With r²SCAN, we obtain for Y2RhIrGa4 (space group Amm2) a mean Bader charge (Y) of 1.71 e, a mean Bader charge (Rh) of -1.32 e, a mean Bader charge (Ir) of -1.70 e and a mean Bader charge (Ga) of -0.10 e.

Calculations on Na3InSb2 (space group P21/c) with r²SCAN+rVV10 yield a mean Bader charge (Na) of 0.82 e, a mean Bader charge (In) of 0.35 e and a mean Bader charge (Sb) of -1.40 e.